| crystal | symmetry | method | real relative permittivity (n² − k²) at 633 nm | ε2 at 633 nm |
|---|---|---|---|---|
| Mg14ZrAl | Amm2 | r2SCAN | -25 | 20 |
| Pd2Au3Bi2 | P-1 | r2SCAN | -5.5 | 24 |
| La2InSi2 | Pbam | r2SCAN | 2.7 | 25 |
| LaAu2InGa | P4/nmm | r2SCAN | -6.1 | 19 |
| Y2ZnSi3 | Imm2 | r2SCAN | 0.34 | 19 |
| MgInGa14 | Amm2 | r2SCAN | -48 | 24 |
| Sc2Cu3Ag | P4mm | r2SCAN | 5.8 | 16 |
| LuPd2Si2 | I4/mmm | r2SCAN | -5.6 | 12 |
| Pd3AgZn12 | P4/mmm | r2SCAN | -13 | 14 |
| Fe5B2P | I4/mcm | r2SCAN | -1.8 | 18 |
| LaNi2Au | Pmma | r2SCAN | -1.6 | 19 |
| Zr2IrZn | Amm2 | r2SCAN | -3.5 | 21 |
| Fe2Rh3Zn | P4/mmm | r2SCAN | 6.6 | 34 |
| Cr2CoNi | Pmmm | r2SCAN | 17 | 31 |
| CaCu2Ga | P63/mmc | r2SCAN | -6.9 | 4.7 |
| CaSc2Pd9 | R-3m | r2SCAN | -6.2 | 19 |